Simulation summary

We ran DD-PBE0 on HSE06 geometries on Lu on Hf's site next to Nb on Hf's site in monoclinic HfO2 (P21/c) (charge -1, spin 1/2, about C1 symmetry, nucleus: Nb with 7 O at 2.00 to 2.27 Å, part of the defect and with the most spin) (remark: transition-metal guests' couplings missed their lab check; the orbital term is left out, and may be large) and found that its anisotropic hyperfine constant b of ⁹³Nb (A∥ = a + 2b) is 94.2 MHz.
When In_Hf defect near the interface between amorphous HfO2 and the amorphous In3GaZn2O8 beneath it (2.1 Å into the amorphous HfO2 from interface 2, at a site bonded to 7 O) is calculated with DFT-HSE06 (remark: one site in one model; a metastable level; involves a charge at which the stack's own anions bond to each other; this method missed its lab check; includes rebonding), the ΔQ (+1/0) is 7.7 amu^½ Å.
When the complex formed by a Fe-for-Ga substitution and a Cl-for-O substitution in β-gallium oxide (C2/m) (charge +1, spin 5/2, on the O site with 3 Ga at a mean 1.91 Å and the Ga site with 6 O at a mean 2.00 Å, about C1 symmetry, nucleus: Cl with 2 Ga at 2.27 to 2.40 Å and 1 Fe at 2.40 Å, part of the defect, 2.4 Å from the atom with the most spin) is calculated with DFT-HSE06 (remark: the isotropic part lacks core polarization; in a test radical the isotropic part was over 25% off the all-electron value), the ³⁵Cl A-tensor eigenvalue with the smallest absolute value is 4.79 MHz, the ³⁵Cl HFC tensor principal component (intermediate in magnitude) is 4.98 MHz and the ³⁵Cl HFC tensor principal component (largest in magnitude) is 12.3 MHz.
When an N atom (bonded to 5 Ta at 2.02 to 2.32 Å; 2.3 Å from the defect's centre; 1.4 Å into the electrode from the electrode's outer plane) at interstitial O (3.2 Å into the electrode from the electrode's outer plane) in a stack of metal-insulator-metal stack (amorphous HfO2, TaN(001) electrodes, O excess of 4.8 atoms/nm²) is calculated with r2SCAN ΔSCF (remark: atoms' shifts narrowly missed their lab check; one small model of the interface; the stack has a lower, rebuilt form; includes a wider rearrangement of the stack), the N 1s XPS peak position in binding energy (E_F = 0, calibrated to one measured peak) is 396.94 eV and the N 1s XPS peak shift on the binding-energy scale, measured from the mean position inside the defect-free electrode is -1.08 eV.
When the product complex of the gas-phase ligand exchange In(C2H5)2(CH3) + Zn(C2H5)2 → In(C2H5)3 + Zn(C2H5)(CH3) (singlet) is calculated with r2SCAN-D4//ωB97X-D3(BJ) (remark: not checked against measurements), the enthalpy change from the free reactants at 298 K is -36.3 kJ/mol.
We ran r2SCAN+rVV10 on a bilayer of GaSe-type GaInTe2 (Te-Ga-In-Te from the bottom) in AbbA CaaC stacking (sites lettered from the bottom, anions in capitals) (remark: not checked against measurements) and found that its E − E(AbbA BccB) is 3.59 meV per unit cell, its out-of-plane potential difference (top minus bottom, in vacuum) is -207.1 mV and its Δn_e transferred from the lower to the upper layer is -1.21 ×10¹² cm⁻².
When Tc on In's site in zinc-blende InP (F-43m) (net spin 2 μB at charge +2 and 1 μB at charge +1) is calculated with DFT-r2SCAN (remark: one charge would lose its carrier to a band; such barriers missed their lab check, and real ones can be far lower), the ΔE_b for hole capture, q = +1 (classical, from potential energy curves along the configuration coordinate) is 0.04 eV and the activation barrier for capture of a hole at charge +1, Marcus model is 0.04 eV.
We ran ωB97X-D3(BJ) on gaseous In(NH2)2F and found that its magnitude of the dipole moment is 3.77 D.
We ran harmonic transition-state theory on rev-vdW-DF2 on AlI3* dissociation to AlI2* + I* over Al-precovered, Al-terminated Al3Ti(110) (17.1 adatoms/nm²) (1.4 nm² cell) (remark: this method missed its lab check on clean surfaces' barriers; may be too fast, as any rise to the separated fragments isn't counted) and found that its log10 γ at 300 °C, γ = reaction probability per gas-surface collision is 0.0.
We ran r2SCAN-D4/SMD//B3LYP-D4 with no outer waters on the aqueous half-reaction [WOCl(OH)3(H2O)]⁻ + H⁺ + e⁻ ⇌ [WCl(OH)4(H2O)]⁻ (remark: the same calculation in ωB97M-V/SMD missed its lab check; the method's mean absolute error on like measurements is 0.26 V) and found that its standard-state reduction potential referenced to SHE is -1.13 V.
We ran HSE06-D3(BJ)//r2SCAN+rVV10 with a ωB97M-V cluster correction on the etch step (*O)SiF3 + HCl(g) + NH3(g) → *OH + NH3(g) + SiClF3(g) (HCl breaking the last Si-O back bond, with NH3 as the proton's relay; once the site has reacted with 2 HF) on amorphous SiO2 with a surface OH density of 4.1 nm⁻² (at the Si that starts bonded to F at 1.56, F at 1.57, F at 1.57 and O at 1.60 Å, whose 1.60 Å bond breaks, 1.45 nm² cell) (remark: not checked against measurements; one patch of a glass that a learned potential made; one site of one small amorphous model; the surface is metastable, as it has a lower form) and found that its net energy change from isolated reactants to isolated products is 0.36 eV.
When Si on Ge's site next to Y on Ge's site in α-quartz GeO2 (P3121) (charge -1, C1 symmetry, local vibrational mode: the 3rd highest of 7, in a phonon gap) is calculated with DFT-r2SCAN (remark: the structure may be metastable in r2SCAN), the normalized kinetic energy distribution (KED) weight in the mode for a neighboring O atom 1.65 Å away from the defect's Si is 0.30, the proportion of the vibrational mode's kinetic energy localised on the silicon of the defect is 0.17, the proportion of the vibrational mode's kinetic energy carried by an O neighbour 1.64 Å away from the Si of the defect (greater share of 2 such neighbours) is 0.14, the normalized kinetic energy distribution (KED) weight in the mode for a neighboring O atom 1.58 Å away from the defect's Si is 0.13, the fraction of the mode's kinetic energy on an O atom 1.64 Å from the defect's Si (smaller fraction of 2 such atoms) is 0.04 and the fractional contribution to the mode kinetic energy from a Ge atom in the neighbourhood of the defect is 0.04.